Simulation summary

r²SCAN predicts that a C–Ge defect pair (C$_\text{N}$–Ge$_\text{Si}$) in β-Si$_3$N$_4$ (charge -1, on the N site with 3 Si at 1.73 to 1.74 Å) (remark: such values missed their lab check) has an initial-state N 1s ΔBE referenced to the defect-free host (1 atom, distance to defect center 2.3 Å, algebraic minimum over 2 nonequivalent sites at that distance) of -0.69 eV, an initial-state N 1s core-level binding energy shift relative to the pristine crystal for an atom 2.3 Å from the defect center (higher value of 2 inequivalent site types at that distance) of -0.63 eV, an initial-state N 1s core-level shift ΔE$_B$ with respect to the perfect crystal for the atom at 2.4 Å from the defect centre of -0.58 eV, an initial-state E$_B$(defective) − E$_B$(pristine) for N 1s, averaged over 3 atoms 3.0 Å from the defect center of -0.64 eV, an initial-state N 1s core-level shift ΔE$_B$ with respect to the perfect crystal for the atom at 3.3 Å from the defect centre of -0.72 eV and an initial-state N 1s core-level shift ΔE$_B$ with respect to the perfect crystal for the atom at 3.6 Å from the defect centre of -0.69 eV.
r²SCAN predicts that Ga on Al's site in wurtzite AlN (P63mc) (charge 0) (remark: such values missed their lab check) has an initial-state E$_B$(defective) − E$_B$(pristine) for N 1s, averaged over 3 atoms 1.9 Å from the defect center of 0.18 eV, an initial-state N 1s core-level shift ΔE$_B$ with respect to the perfect crystal for the atom at 2.0 Å from the defect centre of 0.20 eV and an initial-state N 1s core-level shift ΔE$_B$ with respect to the perfect crystal for the atom at 3.1 Å from the defect centre of 0.02 eV.
r²SCAN gives a P–F defect pair (P$_\text{N}$–F$_\text{i}$) in α-GaN (charge +1) (remark: such values missed their lab check) an initial-state E$_B$(defective) − E$_B$(pristine) for N 1s, averaged over 2 atoms 2.9 Å from the defect center of 0.40 eV, an initial-state E$_B$(defective) − E$_B$(pristine) for N 1s, averaged over 2 atoms 3.0 Å from the defect center of 0.18 eV, an initial-state N 1s core-level shift ΔE$_B$ with respect to the perfect crystal for the atom at 3.3 Å from the defect centre of 0.61 eV, an initial-state E$_B$(defective) − E$_B$(pristine) for N 1s, averaged over 2 atoms 3.5 Å from the defect center of 0.20 eV, an initial-state N 1s core-level shift ΔE$_B$ with respect to the perfect crystal for the atom at 3.7 Å from the defect centre of 0.70 eV and an initial-state N 1s core-level shift ΔE$_B$ with respect to the perfect crystal for the atom at 4.9 Å from the defect centre of 0.62 eV.